DFT results

La4Ir4Ge3 (C2/c, monoclinic) / r²SCAN / resistivity times mean free path along worst axis 53.2 ×10⁻¹⁶ Ω m²
ZrTi2Pd4As4 (Pm, monoclinic) / r²SCAN / resistivity times mean free path along worst axis 148 ×10⁻¹⁶ Ω m²
MgHfZn3 (Cmcm, orthorhombic) / r²SCAN / resistivity times mean free path along worst axis 27.1 ×10⁻¹⁶ Ω m²
TaVP (P-62m, hexagonal) / r²SCAN / resistivity times mean free path along worst axis 37.5 ×10⁻¹⁶ Ω m²